Calculated properties

crystal; space group; case; theory; result
Ru₂ScRbO₆; I4̄2m; cell parameters taken from KScRu₂O₆; DFT (r2SCAN); density of states within about 0.2 eV of the Fermi energy 0.523 states/eV per atom
MoHfN₂; P3̄m1; +0.8% biaxial strain parallel to (112̄0); DFT-PBEsol; "density of states within about 0.2 eV of the Fermi energy 0.282 states/eV per atom; avg. Fermi velocity vF 3.733 10⁵ m/s"
NiAs-type MoN; -; -3% [0001] uniaxial strain; DFT (LDA); "density of states within about 0.2 eV of the Fermi energy 0.437 states/eV per atom; avg. Fermi velocity vF 7.228 10⁵ m/s; strain energy per atom 20.32 meV/atom; axial stress under uniaxial loading (tensile positive) -21.89 GPa"
B2 HgTe; -; -; DFT-PBE; "density of states within about 0.2 eV of the Fermi energy 0.793 states/eV per atom; avg. Fermi velocity vF 7.438 10⁵ m/s"